Computed values

* GaN, silicon–vacancy complex (Si_Ga–V_Ga), charge -1, C1 symmetry, local vibrational mode: the 6th highest of 6 found about its light atoms, in a phonon gap: r²SCAN (remark: the defect has a further local mode, which wasn't calculated) kinetic energy distribution (KED) fraction for the Si atom in the defect 0.44, KE(N)/KE(mode) for N at 1.80 Å from defect Si (higher ratio of 2 such atoms) 0.13, mode kinetic energy fraction on N at 1.79 Å from the defect's Si 0.09, KE(N)/KE(mode) for N at 1.80 Å from defect Si (lower ratio of 2 such atoms) 0.05, fraction of the mode's kinetic energy on a nearby Ga atom 0.02, polar angle θ of the displacement relative to c (defect Si) 23 degrees